Computed values

HSE12s predicts that trigonal InB3N4 (No. 156) has a calculated band gap of 1.14 eV.
r2SCAN+rVV10 gives tetragonal Cu4Ag2Ni(100) surface (No. 107) (6.9 Å film) (remark: doubtful: the cells may differ in a second way, such as a distortion that only some of them made, so their differences needn't come from the stated change) a surface energy of 1.89 J/m2.
HLE17 predicts that V substituting for Au in Au (Fm-3m) (1 in 27) (remark: doubtful) has a net spin moment of the cell of 4.198 μB.
GGA-PBEsol gives tetragonal Al2NiNb(110) surface (No. 123) (4.0 Å film) a surface energy of 1.95 J/m2.